Simulation summary

Compound; Space group; Theory; Result
K3Ce3MgS8; R-3m; r2SCAN+rVV10; "quadrupole coupling size (Mg) 0.978 MHz; highest NQR line (Mg) 0.293 MHz"
TaCa2K3O6; C2/m; r²SCAN; mean electron mass 0.90 m_e
CaBi2NpO8; Cmmm; r²SCAN; "electrons per atom (filled shells, Np 5f) 3.6; band centre from the Fermi level (filled shells, Np 5f) -2.32 eV; electrons per atom (filled shells, O 2p) 4.8; band centre from the Fermi level (filled shells, O 2p) -3.28 eV"
SnPt2Se3; P-3m1; r²SCAN; "interband ε2 (0.5 eV) 61; interband ε2 (0.75 eV) 45; interband ε2 (1 eV) 34; interband ε2 (1.25 eV) 18; interband ε2 (1.5 eV) 14; interband ε2 (2 eV) 17"
MnCd4Se5; I-4; r2SCAN+rVV10 shifted to the HSE06 gap; "refractive index at 589 nm (across c) 2.71; refractive index at 589 nm (along c) 2.72"
Sr2CaPt4Sb3; P-4m2; r²SCAN; "mean Bader charge (Sr) 1.44 e; mean Bader charge (Ca) 1.33 e; mean Bader charge (Pt) -1.16 e; mean Bader charge (Sb) 0.14 e"
Mo2WTe4Se2; P-6m2; r2SCAN+rVV10; "mean Bader basin volume (W) 15.2 Å³; mean Bader basin volume (Mo) 15.7 Å³; mean Bader basin volume (Te) 31.1 Å³; mean Bader basin volume (Se) 25.5 Å³"
MnHf2Mg; P4/mmm; r²SCAN; energy of formation 0.07 eV/atom
Au2RhSr5; C2/c; r²SCAN; "field gradient Vzz (Rh) 2.09 ×10²¹ V/m²; field gradient's asymmetry (Rh) 0.94"
LaRhSn2; Cmcm; r²SCAN; "nearest neighbours (Rh–Sn) 2.75 Å; nearest neighbours (La–Rh) 3.05 Å"
VNb2Ta; P4/mmm; r²SCAN; "interband ε2 (0.5 eV) 122; interband ε2 (0.75 eV) 95; interband ε2 (1 eV) 43; interband ε2 (1.25 eV) 26; interband ε2 (1.5 eV) 21; interband ε2 (2 eV) 22"
PbLi2GeO4; Pmn2_1; r²SCAN; "mean Bader charge (Li) 0.90 e; mean Bader charge (Pb) 1.34 e; mean Bader charge (Ge) 2.40 e; mean Bader charge (O) -1.39 e"
ZnAg2Pd5; I4/mmm; r²SCAN; "mean Bader basin volume (Pd) 16.0 Å³; mean Bader basin volume (Ag) 15.1 Å³; mean Bader basin volume (Zn) 12.0 Å³"
ytterbium thioaluminate; Cccm; HSE; calculated band gap 3.26 eV
Au3CuY2Ge4; P-4m2; r²SCAN; "mean Bader charge (Y) 1.80 e; mean Bader charge (Cu) -0.06 e; mean Bader charge (Au) -1.07 e; mean Bader charge (Ge) -0.08 e"
C5H3ClCuNS; P21/c; r2SCAN+rVV10; "hole density of states mass 7.0 m_e; effective density of valence states at 300 K 4.7e+20 per cm³; distance to the next valence band 0.07 eV"
inverse spinel CuGa2O4; Imma; HSE; calculated least direct gap 3.21 eV
Bi2Zr6Mg; P-62m; r²SCAN; energy of formation -0.22 eV/atom
TiCrMn2Te6; R3; r2SCAN+rVV10; net moment 1.21 μB/atom
ScPdYSe3; Cmcm; r²SCAN; "mean Bader basin volume (Y) 15.3 Å³; mean Bader basin volume (Pd) 19.5 Å³; mean Bader basin volume (Sc) 11.0 Å³; mean Bader basin volume (Se) 26.8 Å³"
CuAgCaF6; P-31c; r²SCAN; bulk modulus 57 GPa
In5Au4Ca; C2/m; r²SCAN; energy of formation -0.38 eV/atom
Ti5MoRh4; P4/mmm; r²SCAN; mean interband ε2 from 800 to 2500 nm 41
Au2Pd3Cr; Cmmm; r²SCAN; "electrons per atom (filled shells, Cr 3d) 4.8; band centre from the Fermi level (filled shells, Cr 3d) -1.60 eV; electrons per atom (filled shells, Pd 4d) 9.4; band centre from the Fermi level (filled shells, Pd 4d) -2.40 eV; electrons per atom (filled shells, Au 5d) 9.7; band centre from the Fermi level (filled shells, Au 5d) -4.29 eV"
Sr2Mn2CmO7; I4/mmm; r2SCAN+U; energy of formation -2.79 eV/atom
Sr4As2N; I4/mmm; r2SCAN+rVV10; "colour CIELAB (L*) 50; colour CIELAB (a*) -1; colour CIELAB (b*) -12; colour CIELAB (C*) 12"
TiCr3Na3S8; R-3m; r²SCAN; distance to the next valence band of its spin 0.00 eV
Co6ZnAs4; P-6m2; r²SCAN; "mean Bader charge (Co) 0.15 e; mean Bader charge (Zn) 0.66 e; mean Bader charge (As) -0.39 e"
C14H20Cl2N4O4; P-1; r2SCAN+rVV10; "electrons per atom (filled shells, N 2p) 3.0; band centre from the valence band top (filled shells, N 2p) -4.31 eV; electrons per atom (filled shells, Cl 3p) 5.1; band centre from the valence band top (filled shells, Cl 3p) -3.31 eV"
Hg3AsSe4I; P6_3mc; r2SCAN+rVV10; distance to the next valence band 0.00 eV
MoAlInO6; P4_2nm; r²SCAN; "hole mass (in the ab plane) 1.7 m_e; hole mass (along c) 2.4 m_e"
YErNa2Se4; P2/m; r2SCAN+rVV10; "electron density of states mass 1.1 m_e; effective density of conduction states at 300 K 2.8e+19 per cm³; distance to the next conduction band 0.01 eV; hole mass 0.74 m_e; hole density of states mass 1.5 m_e; effective density of valence states at 300 K 4.5e+19 per cm³"